Si(111), with one H on each top Si atom, etch step (*Si)GeH2(OH) + H2O(g) → *SiH + GeH2(OH)2(g) (H2O breaking the last Ge-Si back bond), 1.15 nm² cell; transition-state theory on RPBE//r2SCAN+rVV10 (remark: r2SCAN+rVV10 missed its lab check on barriers; the reference surface relaxed to a lower form); log10 of the rate of crossing the barrier in s⁻¹ (from the gas at 1 Torr, per free site, 25 °C): -25.2; log10 of the rate of crossing the barrier in s⁻¹ (from the gas at 1 Torr, per free site, 250 °C): -13.4; log10 of the rate of crossing the barrier in s⁻¹ (from the gas at 1 Torr, per free site, 600 °C): -7.0
Ge(111) surface with Cl termination, reaction GeH2(g) + Cl* → GeH2Cl* (insertion in a surface bond) at a surface Ge atom, lateral cell area of 1.25 nm²; transition-state theory on HSE06-D3(BJ)//r2SCAN+rVV10 with a ωB97M-V cluster correction (remark: not checked against measurements; other bonds change too; the saddle may be that of another motion); log10 of the rate of crossing the barrier in s⁻¹ (from the gas at 1 Torr, per free site, 300 °C): 3.3; log10 of the rate of crossing the barrier in s⁻¹ (from the gas at 1 Torr, per free site, 400 °C): 3.0; log10 of the rate of crossing the barrier in s⁻¹ (from the gas at 1 Torr, per free site, 500 °C): 2.8; log10 of the rate constant of crossing the barrier in s⁻¹ (from the adsorbed state, 300 °C): 10.2; log10 of the rate constant of crossing the barrier in s⁻¹ (from the adsorbed state, 400 °C): 10.6; log10 of the rate constant of crossing the barrier in s⁻¹ (from the adsorbed state, 500 °C): 10.8
alpha-cristobalite SiO$_2$ (101) surface, single silanol coverage 4.9 /nm², reaction O-Mo(NtBu)2(NMe2)* + H2O → O-Mo(NtBu)2(OH)* + HNMe2 (co-reactant's ligand exchange; following O-H* + Mo(NtBu)2(NMe2)2 → O-Mo(NtBu)2(NMe2)* + HNMe2; the grafted Mo is bonded to one O of the surface), lateral cell area of 1.63 nm²; transition-state theory on HSE06-D3(BJ)//r2SCAN+rVV10 (remark: r2SCAN+rVV10 missed its lab check on barriers; the products lie above the transition state); log10 of the rate of crossing the barrier in s⁻¹ (from the gas at 1 Torr, per free site, 100 °C): 2.8; log10 of the rate of crossing the barrier in s⁻¹ (from the gas at 1 Torr, per free site, 200 °C): 2.4; log10 of the rate of crossing the barrier in s⁻¹ (from the gas at 1 Torr, per free site, 300 °C): 2.2; log10 of the rate of crossing the barrier in s⁻¹ (from the gas at 1 Torr, per free site, 400 °C): 2.1; log10 of the rate constant of crossing the barrier in s⁻¹ (from the adsorbed state, 100 °C): 4.8; log10 of the rate constant of crossing the barrier in s⁻¹ (from the adsorbed state, 200 °C): 6.3
clean Si(001)-(2×1), reaction GeH4(g) → GeH3* + H* (dissociative adsorption; GeH3 goes to the Ge atom and H to the Si atom) at the two atoms of one dimer (bare Si and bare Ge), lateral cell area of 2.36 nm²; transition-state theory on HSE06-D3(BJ)//r2SCAN+rVV10 (remark: r2SCAN+rVV10 missed its lab check on barriers); log10 of the rate of crossing the barrier in s⁻¹ (from the gas at 1 Torr, per free site, 400 °C): 3.4; log10 of the rate of crossing the barrier in s⁻¹ (from the gas at 1 Torr, per free site, 600 °C): 3.3; log10 of the rate of crossing the barrier in s⁻¹ (from the gas at 1 Torr, per free site, 800 °C): 3.4; log10 of the rate of crossing the barrier in s⁻¹ (from the gas at 1 Torr, per free site, 1000 °C): 3.4; log10 of the rate constant of crossing the barrier in s⁻¹ (from the adsorbed state, 400 °C): 8.7; log10 of the rate constant of crossing the barrier in s⁻¹ (from the adsorbed state, 600 °C): 9.6
clean rutile TiO$_2$(110) surface, etch step CCl4(g) → CCl2 (on 1 O) + 2 Cl (each on 1 Ti) (CCl4 breaking its C-Cl bond), A = 1.15 nm² per surface cell; transition-state theory on HSE06-D3(BJ)//r2SCAN+rVV10 (remark: not checked against measurements; sensitive to the slab's thickness; the saddle may be that of another motion); log10 of the rate of crossing the barrier in s⁻¹ (from the gas at 1 Torr, per free site, 250 °C): -3.5; log10 of the rate of crossing the barrier in s⁻¹ (from the gas at 1 Torr, per free site, 600 °C): -1.1; log10 of the rate constant of crossing the barrier in s⁻¹ (from the adsorbed state, 25 °C): -9.5; log10 of the rate constant of crossing the barrier in s⁻¹ (from the adsorbed state, 250 °C): 0.2; log10 of the rate constant of crossing the barrier in s⁻¹ (from the adsorbed state, 600 °C): 5.3
TiN(111), with a full layer of O in the places of the next N, and H on one O in three, reaction O-H* + HfCl4 → O-HfCl3* + HCl (first ligand exchange), lateral cell area of 0.93 nm²; transition-state theory on rev-vdW-DF2//r2SCAN+rVV10 (remark: r2SCAN+rVV10 missed its lab check on barriers; a higher saddle may lie on the way); log10 of the rate of crossing the barrier in s⁻¹ (from the gas at 1 Torr, per free site, 300 °C): 4.3; log10 of the rate of crossing the barrier in s⁻¹ (from the gas at 1 Torr, per free site, 400 °C): 3.7; log10 of the rate constant of crossing the barrier in s⁻¹ (from the adsorbed state, 100 °C): 4.6; log10 of the rate constant of crossing the barrier in s⁻¹ (from the adsorbed state, 200 °C): 6.4; log10 of the rate constant of crossing the barrier in s⁻¹ (from the adsorbed state, 300 °C): 7.6; log10 of the rate constant of crossing the barrier in s⁻¹ (from the adsorbed state, 400 °C): 8.4
amorphous Si3N4 with 4.3 NH2 and 4.3 NH per nm², etch step (*N)3Si(NH2) + H2O(g) → (*N)2Si(NH2)(OH) + *NH (H2O breaking the Si-N back bond), at the Si that starts bonded to N at 1.73, N at 1.73, N at 1.79 and N at 1.79 Å, whose 1.79 Å bond breaks, 1.16 nm² cell; transition-state theory on RPBE//r2SCAN+rVV10 (remark: r2SCAN+rVV10 missed its lab check on barriers; its edge-sharing tetrahedra may be unusually reactive; one patch of a glass that a learned potential made; one site of one small amorphous model; the surface is metastable, as it has a lower form); log10 of the rate of crossing the barrier in s⁻¹ (from the gas at 1 Torr, per free site, 25 °C): -12.8; log10 of the rate of crossing the barrier in s⁻¹ (from the gas at 1 Torr, per free site, 250 °C): -6.8; log10 of the rate of crossing the barrier in s⁻¹ (from the gas at 1 Torr, per free site, 600 °C): -3.5; log10 of the rate constant of crossing the barrier in s⁻¹ (from the adsorbed state, 25 °C): -4.5
clean GaAs(001) beta2(2x4), reaction H2S(g) → SH* + H* (dissociative adsorption; SH goes to the Ga atom and H to the As atom) at a threefold atom at the trench's edge and the dimer atom that it bears (bare Ga and bare As), lateral cell area of 2.55 nm²; transition-state theory on HSE06-D3(BJ)//r2SCAN+rVV10 (remark: r2SCAN+rVV10 missed its lab check on barriers); log10 of the rate of crossing the barrier in s⁻¹ (from the gas at 1 Torr, per free site, 400 °C): 2.9; log10 of the rate of crossing the barrier in s⁻¹ (from the gas at 1 Torr, per free site, 550 °C): 2.9; log10 of the rate of crossing the barrier in s⁻¹ (from the gas at 1 Torr, per free site, 700 °C): 2.9; log10 of the rate constant of crossing the barrier in s⁻¹ (from the adsorbed state, 400 °C): 7.2; log10 of the rate constant of crossing the barrier in s⁻¹ (from the adsorbed state, 550 °C): 8.2; log10 of the rate constant of crossing the barrier in s⁻¹ (from the adsorbed state, 700 °C): 9.0
a-Al$_2$O$_3$ with an areal fluorine density of 7.2×10¹⁴ cm⁻², ligand transfer F* + TiCl4 → Cl* + TiFCl3, which hands Cl to a top Al atom (originally bonded to 2 O and 2 F), A = 1.11 nm² per surface cell; transition-state theory on HSE06-D3(BJ)//r2SCAN+rVV10 (remark: r2SCAN+rVV10 missed its lab check on barriers; a higher saddle may lie on the way; a lower path may exist; much of the barrier may be the way back from a partly reacted state; one patch of a glass that a learned potential made; the products lie above the transition state; the surface is metastable, as it has a lower form); log10 of the rate of crossing the barrier in s⁻¹ (from the gas at 1 Torr, per free site, 150 °C): 2.5; log10 of the rate of crossing the barrier in s⁻¹ (from the gas at 1 Torr, per free site, 250 °C): 2.0; log10 of the rate of crossing the barrier in s⁻¹ (from the gas at 1 Torr, per free site, 350 °C): 1.8; log10 of the rate constant of crossing the barrier in s⁻¹ (from the adsorbed state, 150 °C): 5.8; log10 of the rate constant of crossing the barrier in s⁻¹ (from the adsorbed state, 250 °C): 7.3; log10 of the rate constant of crossing the barrier in s⁻¹ (from the adsorbed state, 350 °C): 8.3
otherwise H-covered 4H-SiC(11-20), reaction H2O(g) → OH* + H* (dissociative adsorption; OH goes to the Si atom and H to the C atom) at two bonded surface atoms (bare Si and bare C), 1.07 nm² cell; transition-state theory on HSE06-D3(BJ)//r2SCAN+rVV10 (remark: r2SCAN+rVV10 missed its lab check on barriers); log10 of the rate of crossing the barrier in s⁻¹ (from the gas at 1 Torr, per free site, 1600 °C): 4.7; log10 of the rate constant of crossing the barrier in s⁻¹ (from the adsorbed state, 1350 °C): 12.6; log10 of the rate constant of crossing the barrier in s⁻¹ (from the adsorbed state, 1600 °C): 12.6
unpassivated clean Al$_{0.5}$Ga$_{0.5}$As(110) surface, reaction AsH3(g) → AsH2* + H* (dissociative adsorption; AsH2 goes to the Ga atom and H to the As atom) at two bonded surface atoms (bare Ga and bare As), lateral cell area of 1.36 nm²; transition-state theory on RPBE//r2SCAN+rVV10 (remark: r2SCAN+rVV10 missed its lab check on barriers; one random arrangement of the alloy); log10 of the rate of crossing the barrier in s⁻¹ (from the gas at 1 Torr, per free site, 400 °C): -6.1; log10 of the rate of crossing the barrier in s⁻¹ (from the gas at 1 Torr, per free site, 550 °C): -4.5; log10 of the rate of crossing the barrier in s⁻¹ (from the gas at 1 Torr, per free site, 700 °C): -3.3
bare monoclinic HfO2(001), etch step CF4(g) → CF3 (on 1 Hf and 1 O) + F (on 2 Hf) (CF4 breaking its C-F bond), 1.06 nm² cell; transition-state theory on ωB97M-V//r2SCAN+rVV10 (remark: not checked against measurements; the surface is metastable, as it has a lower form); log10 of the rate of crossing the barrier in s⁻¹ (from the gas at 1 Torr, per free site, 25 °C): -21.8; log10 of the rate of crossing the barrier in s⁻¹ (from the gas at 1 Torr, per free site, 250 °C): -11.6; log10 of the rate of crossing the barrier in s⁻¹ (from the gas at 1 Torr, per free site, 600 °C): -6.0; log10 of the rate constant of crossing the barrier in s⁻¹ (from the adsorbed state, 25 °C): -16.8; log10 of the rate constant of crossing the barrier in s⁻¹ (from the adsorbed state, 250 °C): -4.4; log10 of the rate constant of crossing the barrier in s⁻¹ (from the adsorbed state, 600 °C): 2.2
CoCl$_2$(10$\bar{1}$4) slab, ligand transfer Cl* + HCOOH → HCOO* + HCl, which hands HCOO to a top Co atom (originally bonded to 5 Cl), A = 1.49 nm² per surface cell; transition-state theory on RPBE//r2SCAN+rVV10 (remark: r2SCAN+rVV10 missed its lab check on barriers; the products lie above the transition state); log10 of the rate of crossing the barrier in s⁻¹ (from the gas at 1 Torr, per free site, 150 °C): -9.6; log10 of the rate of crossing the barrier in s⁻¹ (from the gas at 1 Torr, per free site, 250 °C): -7.6; log10 of the rate of crossing the barrier in s⁻¹ (from the gas at 1 Torr, per free site, 350 °C): -6.2; log10 of the rate constant of crossing the barrier in s⁻¹ (from the adsorbed state, 150 °C): 0.0; log10 of the rate constant of crossing the barrier in s⁻¹ (from the adsorbed state, 250 °C): 2.4; log10 of the rate constant of crossing the barrier in s⁻¹ (from the adsorbed state, 350 °C): 4.0
bare tetragonal SrTiO3(001), TiO2-ended, etch step CF3I(g) → CF3 (on 1 O and 1 Ti) + I (on 1 Ti) (CF3I breaking its C-I bond), 1.21 nm² cell; transition-state theory on RPBE//r2SCAN+rVV10 (remark: not checked against measurements); log10 of the rate of crossing the barrier in s⁻¹ (from the gas at 1 Torr, per free site, 25 °C): -40.0; log10 of the rate of crossing the barrier in s⁻¹ (from the gas at 1 Torr, per free site, 250 °C): -22.4; log10 of the rate of crossing the barrier in s⁻¹ (from the gas at 1 Torr, per free site, 600 °C): -12.9
H/GaN(000$\bar{1}$), reaction Al(CH3)3(g) + H* → Al(CH3)2* + CH4(g) (exchange with a surface group; the molecule's C atom bonds to the surface group's H atom, and the rest of the molecule stays on the surface) at a surface N atom, θ_H = 0.75 ML, cell area 1.05 nm²; transition-state theory on r2SCAN+rVV10 (remark: not checked against measurements); log10 of the rate of crossing the barrier in s⁻¹ (from the gas at 1 Torr, per free site, 700 °C): 3.9; log10 of the rate of crossing the barrier in s⁻¹ (from the gas at 1 Torr, per free site, 900 °C): 3.2; log10 of the rate of crossing the barrier in s⁻¹ (from the gas at 1 Torr, per free site, 1100 °C): 2.7; log10 of the rate constant of crossing the barrier in s⁻¹ (from the adsorbed state, 700 °C): 6.6; log10 of the rate constant of crossing the barrier in s⁻¹ (from the adsorbed state, 900 °C): 7.8; log10 of the rate constant of crossing the barrier in s⁻¹ (from the adsorbed state, 1100 °C): 8.6
F-terminated bixbyite In$_2$O$_3$(111) (3.4 F nm⁻²), ligand transfer F* + HCl → Cl* + HF, which hands Cl to a top In atom (originally bonded to 3 O and 3 F), A = 1.78 nm² per surface cell; transition-state theory on HSE06-D3(BJ)//r2SCAN+rVV10 (remark: r2SCAN+rVV10 missed its lab check on barriers; a barrierless path may exist); log10 of the rate of crossing the barrier in s⁻¹ (from the gas at 1 Torr, per free site, 150 °C): 0.7; log10 of the rate of crossing the barrier in s⁻¹ (from the gas at 1 Torr, per free site, 250 °C): 1.1; log10 of the rate of crossing the barrier in s⁻¹ (from the gas at 1 Torr, per free site, 350 °C): 1.3; log10 of the rate constant of crossing the barrier in s⁻¹ (from the adsorbed state, 150 °C): 7.5; log10 of the rate constant of crossing the barrier in s⁻¹ (from the adsorbed state, 250 °C): 8.2; log10 of the rate constant of crossing the barrier in s⁻¹ (from the adsorbed state, 350 °C): 8.7
amorphous InGaZnO$_4$ with 6.9×10¹⁴ OH/cm², reaction O-AlCl2* + H2O → O-AlCl(OH)* + HCl (co-reactant's ligand exchange; following O-H* + AlCl3 → O-AlCl2* + HCl; the grafted Al is bonded to one O and one OH of the surface), lateral cell area of 1.16 nm²; transition-state theory on ωB97M-V//r2SCAN+rVV10 (remark: r2SCAN+rVV10 missed its lab check on barriers; a higher saddle may lie on the way; one patch of a glass that a learned potential made; the barrier may be largely the molecule's release from another site; the products lie above the transition state); log10 of the rate of crossing the barrier in s⁻¹ (from the gas at 1 Torr, per free site, 200 °C): 1.2; log10 of the rate of crossing the barrier in s⁻¹ (from the gas at 1 Torr, per free site, 300 °C): 1.3; log10 of the rate of crossing the barrier in s⁻¹ (from the gas at 1 Torr, per free site, 400 °C): 1.4; log10 of the rate constant of crossing the barrier in s⁻¹ (from the adsorbed state, 100 °C): 0.4; log10 of the rate constant of crossing the barrier in s⁻¹ (from the adsorbed state, 200 °C): 2.9; log10 of the rate constant of crossing the barrier in s⁻¹ (from the adsorbed state, 300 °C): 4.6
GaP(001) 2×2 surface under H coverage, reaction GaCH3(g) + H* → GaH(CH3)* (insertion in a surface bond) at a surface P atom, 1 H/dimer, cell area 1.18 nm²; transition-state theory on RPBE//r2SCAN+rVV10 (remark: not checked against measurements); log10 of the rate of crossing the barrier in s⁻¹ (from the gas at 1 Torr, per free site, 400 °C): -0.5; log10 of the rate of crossing the barrier in s⁻¹ (from the gas at 1 Torr, per free site, 550 °C): 0.1; log10 of the rate of crossing the barrier in s⁻¹ (from the gas at 1 Torr, per free site, 700 °C): 0.5
pristine ($\bar{1}$11) facet of monoclinic-phase ZrO$_2$, etch step CF3I(g) → CF3 (on 1 O and 1 Zr) + I (on 2 Zr) (CF3I breaking its C-I bond), 1.33 nm² slab model; transition-state theory on HSE06-D3(BJ)//r2SCAN+rVV10 (remark: not checked against measurements); log10 of the rate of crossing the barrier in s⁻¹ (from the gas at 1 Torr, per free site, 250 °C): -12.0; log10 of the rate of crossing the barrier in s⁻¹ (from the gas at 1 Torr, per free site, 600 °C): -6.7; log10 of the rate constant of crossing the barrier in s⁻¹ (from the adsorbed state, 25 °C): -21.9; log10 of the rate constant of crossing the barrier in s⁻¹ (from the adsorbed state, 250 °C): -7.1; log10 of the rate constant of crossing the barrier in s⁻¹ (from the adsorbed state, 600 °C): 0.8
rutile SnO$_2$(110), hydroxylated with 4.7 terminal OH/nm² and 4.7 bridging OH/nm², reaction O-H* + MoO2Cl2 → O-MoO2Cl* + HCl (first ligand exchange), lateral cell area of 1.29 nm²; transition-state theory on rev-vdW-DF2//r2SCAN+rVV10 (remark: r2SCAN+rVV10 missed its lab check on barriers; sensitive to the slab's thickness); log10 of the rate of crossing the barrier in s⁻¹ (from the gas at 1 Torr, per free site, 100 °C): 2.8; log10 of the rate of crossing the barrier in s⁻¹ (from the gas at 1 Torr, per free site, 200 °C): 2.3; log10 of the rate of crossing the barrier in s⁻¹ (from the gas at 1 Torr, per free site, 300 °C): 2.0; log10 of the rate of crossing the barrier in s⁻¹ (from the gas at 1 Torr, per free site, 400 °C): 1.9; log10 of the rate constant of crossing the barrier in s⁻¹ (from the adsorbed state, 100 °C): 7.5; log10 of the rate constant of crossing the barrier in s⁻¹ (from the adsorbed state, 200 °C): 8.8
H-covered AlN(000-1), reaction Al(CH3)3(g) + H* → Al(CH3)2* + CH4(g) (exchange with a surface group; the molecule's C atom bonds to the surface group's H atom, and the rest of the molecule stays on the surface) at a surface N atom, H on three top atoms in four, 1.00 nm² cell; transition-state theory on r2SCAN+rVV10 (remark: not checked against measurements); log10 of the rate of crossing the barrier in s⁻¹ (from the gas at 1 Torr, per free site, 1100 °C): 2.6; log10 of the rate of crossing the barrier in s⁻¹ (from the gas at 1 Torr, per free site, 1350 °C): 2.2; log10 of the rate of crossing the barrier in s⁻¹ (from the gas at 1 Torr, per free site, 1600 °C): 1.9; log10 of the rate constant of crossing the barrier in s⁻¹ (from the adsorbed state, 1100 °C): 8.8; log10 of the rate constant of crossing the barrier in s⁻¹ (from the adsorbed state, 1350 °C): 9.6; log10 of the rate constant of crossing the barrier in s⁻¹ (from the adsorbed state, 1600 °C): 10.1